DFT results

According to SG4, SrCaPtZn (F4̄3m) has a volume per atom of 23.5 Å³ per atom.